{"formula": "BiInSe3", "sg": "R3m", "xc": "LDA", "mh* (harmonic average over directions) [m_0]": 0.360}
{"formula": "TiGeSi2N4O2", "sg": "P1", "xc": "LDA", "remark": "doubtful", "mh* (harmonic average over directions) [m_0]": 1.780}